DFT results

crystal & space group & functional & volume per atom [Å³ per atom] \\
\hline
monoclinic Ti$_{4}$In$_{3}$B$_{2}$ & C2/m, #12 & r2SCAN & 16.0 \\